First-principles data

B3LYP run on K2Cd(CN)4 [Fd-3m] finished: calculated band gap = 8.07 eV
GGA-PBEsol run on chalcopyrite AgGaTe2 finished: calculated band gap = 0.27 eV [experimental value: band gap 1.32 eV (chalcopyrite, 298 K, direct)]
revPBE run on danburite (CaSi2B2O8) finished: calculated band gap = 5.73 eV
PBE0 run on cubic beryllium telluride (BeTe) [No. 216] finished: calculated band gap = 3.32 eV [experimental value: band gap 2.8 eV (zinc blende, 300 K, indirect, optical reflection)]
PBE+D3 run on CuN3 [I41/a] finished: calculated band gap = 1.23 eV [experimental value: band gap 4.17 eV]
r²SCAN0 run on monoclinic Ga2Se3 finished: calculated band gap = 3.12 eV [experimental value: band gap 1.96 eV (β, 300 K, indirect, electroabsorption)]
GGA-PBE run on LiMnPO4 [Pnma] finished: calculated band gap = 2.50 eV
PBE0 run on monoclinic sodium titanium oxide (Na2Ti6O13) [No. 12], on the r2SCAN structure finished: calculated band gap = 5.41 eV [experimental value: band gap 3.5 eV (powder)]